First-principles data

lithium orthothiophosphate in I-42m, (1 0 0) surface plane, film 5.5 angstroms in thickness by PW91 (remark: doubtful: it includes the strain energy of another functional's geometry) -> surface energy 0.5 J/m2